Simulation summary

Formula, Space group, Case, Functional, Transition level ε(2-/-) measured from the VBM [eV], Transition level ε(2-/-) measured down from the CBM [eV]
alpha-quartz SiO2, P3221, "Fe interstitial defect (Fe(i)), overall spin moment 3 μB when the defect charge is -1, 2 μB when it is -2, metastable arrangement when it is -1", DD-r2SCAN, 8.77, 1.81